DFT results

With transition-state theory on ωB97M-V//r2SCAN+rVV10, we obtain for the reaction O-InCl2* + Sb(SiMe3)3 → O-InCl(Sb(SiMe3)2)* + SiMe3Cl (ligand swap with a co-reactant; following O-H* + InCl3 → O-InCl2* + HCl; the grafted In is bonded to one O and one OH of the surface) on α-cristobalite SiO2(101) with 4.9 single silanols per nm² (1.63 nm² cell) (remark: not checked against measurements) a common logarithm of the rate constant in s⁻¹ for the adsorbed reactant to cross the barrier at 100 °C of -3.2, a common logarithm of the rate constant in s⁻¹ for the adsorbed reactant to cross the barrier at 200 °C of 0.1, a common logarithm of the rate constant in s⁻¹ for the adsorbed reactant to cross the barrier at 300 °C of 2.3 and a common logarithm of the rate constant in s⁻¹ for the adsorbed reactant to cross the barrier at 400 °C of 3.8.

Calculations on the reaction SiH2Cl2(g) → SiHCl2* + H* (dissociative adsorption) at the two atoms of one dimer (bare Si and bare Si) on adsorbate-free Si(001)-(2×1) with one As atom immediately below the reaction site (2.36 nm² cell) with transition-state theory on HSE06-D3(BJ)//r2SCAN+rVV10 (remark: r2SCAN+rVV10 missed its lab check on barriers; its electronic state is in doubt) yield a common logarithm of the rate constant in s⁻¹ for the adsorbed reactant to cross the barrier at 800 °C of 9.5 and a common logarithm of the rate constant in s⁻¹ for the adsorbed reactant to cross the barrier at 1000 °C of 9.9.